First-principles data

Crystal, Symmetry, System, Theory, Remark, Result
Zr₃Ir₂RhAl₃, P-62m, "(10-10) surface, 12.2 Å thick", r²SCAN+SOC, doubtful: it includes the strain energy of another functional's geometry, surface energy γ 2.23 J m⁻²
BaPb₂, Pnma, -, PET-MAD-S 1.6 (machine-learned potential), -, heat of formation -0.61 eV/atom